Simulation summary

Within r2SCAN, CuAuCsTe2 in #67 is found to have a DOS near EF (about ±0.2 eV) of 0.448 states/eV per atom.